Calculated properties

1. a single Co adatom on one layer of pseudomorphic Zn on Cu(111): r2SCAN+rVV10 (remark: the added element's arrangement is assumed) nearest Zn neighbor distance at the minimum-energy binding site 2.36 angstrom, height above the topmost atom of the clean surface at the most stable adsorption site 1.70 angstrom, net atomic charge from Bader analysis at the most stable site 0.11 e, adatom local spin magnetic moment, magnitude, by Hirshfeld analysis at the energetically most favourable site 2.00 μ_B
2. β-Si$_{3}$N$_{4}$(0001) with 6.0 × 10^14 cm⁻² OH and 6.0 × 10^14 cm⁻² NH, etch step (*N)2(*NH)SiF + HF(g) + H2O(g) → (*N)(*NH)SiF2 + *NH + H2O(g) (HF breaking the Si-N back bond (to *N), with H2O as the proton's relay), 1.50 nm² surface cell: ωB97M-V//r2SCAN+rVV10 (remark: not checked against measurements; the surface is metastable, as it has a lower form) total binding energy of the two co-adsorbed molecules before reaction (negative if bound) -1.08 eV, reaction energy from the separated reactants to the separated products -0.06 eV, ΔE (separated reactants → separated products, best site) -0.17 eV, final-state energy before desorption, relative to the separated reactants -0.58 eV
3. freestanding ZrO$_{2}$ membrane with (011) faces and 8 cation layers, derived from the polar oIII polymorph (Pca2_1), 1 adsorbed H$_{2}$O per face in a 38 Å² cell, negative face given 1 H⁺ taken from the positive face, polar direction c: r2SCAN+rVV10 (remark: not checked against measurements) surface stress along the 5.27 Å cell edge (tensile positive) -0.34 N/m, surface stress ⊥ 5.27 Å cell edge (+ tensile, − compressive) 1.96 N/m, magnitude of the surface stress f$_{xy}$ (x along the 5.27 Å cell edge) 0.21 N/m
4. a free-standing (101) film of 5 cation layers cut from tetragonal (P42/nmc) Hf0.5Zr0.5O2, indexed on a 3.6 × 3.6 × 5.2 Å cell, Hf and Zr in alternate planes, at +3% biaxial strain, bare: one-shot HSE06 on r2SCAN+rVV10 orbitals and geometries (remark: not checked against measurements; it may have no barrier to the lower form; only metastable) E$_{surf}$ (mean of both faces, relative to the equally strained crystal) 1.27 J/m², total energy minus that of the strain-free bulk P21/c structure 540.7 meV per cation